First-principles data

compound; case; theory; remark; result
amorphous indium-zinc oxide (1:5 In:Zn); "Zn atom (neighbours O at 1.94, 1.95 and 2.02 Å; H at 1.77 Å; nearest metal Zn at 2.70 Å; 1.77 Å from the defect) at an O vacancy holding one H (charge +1; as H on metal; the missing O was bonded to 4 Zn; nearest metals Zn at 1.9 Å, Zn at 1.9 Å, Zn at 2.1 Å, Zn at 2.6 Å and Zn at 3.2 Å)"; DFT (r2SCAN); "not checked against measurements; a learned potential made the glass; without the cell's charged background, about 0.2 eV higher per unit of positive charge; with the core hole its sign may differ"; "Zn 1s BE shift (initial state only) vs. mean Zn BE of the defect-free film 0.95 eV; initial-state Zn 1s core-level binding energy shift relative to the same atom in the defect-free structure 0.99 eV"
amorphous indium gallium zinc oxide with an atomic ratio of In:Ga:Zn = 1:2:1; "Zn atom (bonded to 4 O; to 3 O without the defect; 2.72 Å from the defect) at an O vacancy holding two H (charge +2; as one H on metal and a hydroxyl; the missing O was bonded to 2 Ga and 1 Zn; nearest metals Ga at 1.7 Å, Zn at 2.1 Å, Ga at 2.9 Å, Ga at 3.1 Å and Zn at 3.3 Å)"; DFT (r2SCAN); "not checked against measurements; a learned potential made the glass; includes a lasting rearrangement of the glass; without the cell's charged background, about 0.2 eV higher per unit of positive charge; with the core hole its sign may differ"; "Zn 1s BE shift (initial state only) vs. mean Zn BE of the defect-free film -0.27 eV; initial-state Zn 1s core-level binding energy shift relative to the same atom in the defect-free structure -0.45 eV"
amorphous In-Ga-Zn oxide (In:Ga:Zn = 2:1:1); "Zn atom (bonded to 4 O; 3.37 Å from the defect) at an O vacancy holding one H (charge +1; as H on metal; the missing O was bonded to 3 In and 1 Zn; nearest metals In at 2.0 Å, Zn at 2.0 Å, In at 2.3 Å, In at 2.4 Å and Ga at 3.2 Å)"; DFT (r2SCAN); "not checked against measurements; a learned potential made the glass; without the cell's charged background, about 0.2 eV higher per unit of positive charge; with the core hole its sign may differ"; "Zn 1s BE shift (initial state only) vs. mean Zn BE of the defect-free film -0.17 eV; initial-state Zn 1s core-level binding energy shift relative to the same atom in the defect-free structure 0.09 eV"
reduced-density amorphous InGaZnO4 (ρ = 5.24 g cm⁻³); "Zn atom (bonded to 4 O; 3.55 Å from the defect) at an O vacancy with one H 2.6 Å away (charge -1; as H on metal; the missing O was bonded to 2 In and 2 Zn; the metals nearest to the vacant site are In at 1.6 Å, In at 2.0 Å, Zn at 2.2 Å, Zn at 2.3 Å and Ga at 3.4 Å)"; DFT (r2SCAN); "not checked against measurements; a learned potential made the glass; metals trap two of the electrons, and in HSE06 such forms are almost never as stable as charge +1; without the cell's charged background, about 0.2 eV higher per unit of positive charge; with the core hole its sign may differ"; "Zn 1s BE shift (initial state only) vs. mean Zn BE of the defect-free film 0.53 eV; initial-state Zn 1s core-level binding energy shift relative to the same atom in the defect-free structure 0.10 eV"
amorphous gallium-zinc oxide (5:1 Ga:Zn); "Zn atom (neighbours O at 1.93, 1.97, 2.03 and 2.05 Å; nearest metal Ga at 3.04 Å), defect-free, quenched sample 4"; DFT (r2SCAN); "not checked against measurements; a learned potential made the glass"; Zn 1s BE shift (initial state only) vs. mean Zn BE of the defect-free film -0.33 eV
amorphous gallium-zinc oxide (1:1 Ga:Zn); "Zn atom (bonded to 4 O; 3.30 Å from the defect) at an O vacancy holding one H (charge +1; as H on metal; the missing O was bonded to 2 Ga and 1 Zn; nearest metals Ga at 1.6 Å, Ga at 2.0 Å, Zn at 2.5 Å, Zn at 3.1 Å and Zn at 3.3 Å)"; DFT (r2SCAN); "not checked against measurements; a learned potential made the glass; without the cell's charged background, about 0.2 eV higher per unit of positive charge; with the core hole its sign may differ"; "Zn 1s BE shift (initial state only) vs. mean Zn BE of the defect-free film 1.08 eV; initial-state Zn 1s core-level binding energy shift relative to the same atom in the defect-free structure 0.69 eV"
amorphous gallium-zinc oxide (1:2 Ga:Zn); "Zn atom (bonded to 3 O and 1 H; to 4 O without the defect; 1.82 Å from the defect) at an O vacancy holding one H (charge +1; as H on metal; the missing O was bonded to 2 Ga and 1 Zn; nearest metals Zn at 1.9 Å, Ga at 2.0 Å, Ga at 2.4 Å, Zn at 3.2 Å and Ga at 3.3 Å)"; DFT (r2SCAN); "not checked against measurements; a learned potential made the glass; without the cell's charged background, about 0.2 eV higher per unit of positive charge; with the core hole its sign may differ"; "Zn 1s BE shift (initial state only) vs. mean Zn BE of the defect-free film 0.95 eV; initial-state Zn 1s core-level binding energy shift relative to the same atom in the defect-free structure 0.60 eV"
amorphous In-Ga-Zn oxide (In:Ga:Zn = 1:3:6); "Zn atom (bonded to 3 O; to 5 O without the defect; 2.56 Å from the defect) at an O vacancy (charge +2; the missing O was bonded to 1 Ga and 3 Zn; nearest metals Zn at 2.2 Å, Ga at 2.3 Å, Zn at 2.5 Å, Zn at 2.6 Å and Ga at 3.1 Å)"; DFT (r2SCAN); "not checked against measurements; a learned potential made the glass; includes a lasting rearrangement of the glass; without the cell's charged background, about 0.2 eV higher per unit of positive charge; with the core hole its sign may differ"; "Zn 1s BE shift (initial state only) vs. mean Zn BE of the defect-free film 0.40 eV; initial-state Zn 1s core-level binding energy shift relative to the same atom in the defect-free structure 0.29 eV"
amorphous indium-zinc oxide (5:1 In:Zn); "Zn atom (bonded to 4 O; 3.11 Å from the defect) at interstitial H (charge -1; as H on metal; nearest metals In at 1.9 Å, In at 2.0 Å, In at 2.9 Å, Zn at 3.1 Å and Zn at 3.4 Å)"; DFT (r2SCAN); "not checked against measurements; a learned potential made the glass; usually not the lowest form at this charge; without the cell's charged background, about 0.2 eV higher per unit of positive charge; with the core hole its sign may differ"; "Zn 1s BE shift (initial state only) vs. mean Zn BE of the defect-free film 0.16 eV; initial-state Zn 1s core-level binding energy shift relative to the same atom in the defect-free structure -0.01 eV"
amorphous In-Ga-Zn oxide (In:Ga:Zn = 5:1:6); "Zn atom (bonded to 4 O; 3.80 Å from the defect) at interstitial H (charge -1; as a hydroxyl; nearest metals Zn at 2.4 Å, In at 2.4 Å, Zn at 2.4 Å, In at 2.5 Å and Zn at 2.9 Å)"; DFT (r2SCAN); "not checked against measurements; a learned potential made the glass; the structure isn't a minimum in HSE06; it may ionize in a larger cell; metals trap two of the electrons, and in HSE06 such forms are almost never as stable as charge +1; without the cell's charged background, about 0.2 eV higher per unit of positive charge; with the core hole its sign may differ"; "Zn 1s BE shift (initial state only) vs. mean Zn BE of the defect-free film 0.38 eV; initial-state Zn 1s core-level binding energy shift relative to the same atom in the defect-free structure 0.19 eV"
amorphous indium gallium zinc oxide with an atomic ratio of In:Ga:Zn = 4:2:3; "Zn atom (bonded to 4 O; 3.77 Å from the defect) at interstitial H (charge -1; as a hydroxyl; nearest metals Zn at 2.4 Å, In at 2.7 Å, In at 2.8 Å, In at 2.8 Å and Ga at 3.4 Å)"; DFT (r2SCAN); "not checked against measurements; a learned potential made the glass; it may ionize in a larger cell; metals trap two of the electrons, and in HSE06 such forms are almost never as stable as charge +1; includes a lasting rearrangement of the glass; without the cell's charged background, about 0.2 eV higher per unit of positive charge; with the core hole its sign may differ"; "Zn 1s BE shift (initial state only) vs. mean Zn BE of the defect-free film 0.36 eV; initial-state Zn 1s core-level binding energy shift relative to the same atom in the defect-free structure 0.09 eV"
amorphous indium-zinc oxide (1:3 In:Zn); "Zn atom (bonded to 4 O; 2.79 Å from the defect) at an O vacancy with one H 3.5 Å away (charge -1; as H on metal; the missing O was bonded to 1 In and 3 Zn; the metals nearest to the vacant site are Zn at 1.5 Å, Zn at 2.0 Å, Zn at 2.1 Å, In at 2.1 Å and In at 3.5 Å)"; DFT (r2SCAN); "not checked against measurements; a learned potential made the glass; it may ionize in a larger cell; metals trap two of the electrons, and in HSE06 such forms are almost never as stable as charge +1; without the cell's charged background, about 0.2 eV higher per unit of positive charge; with the core hole its sign may differ"; "Zn 1s BE shift (initial state only) vs. mean Zn BE of the defect-free film 0.37 eV; initial-state Zn 1s core-level binding energy shift relative to the same atom in the defect-free structure 0.13 eV"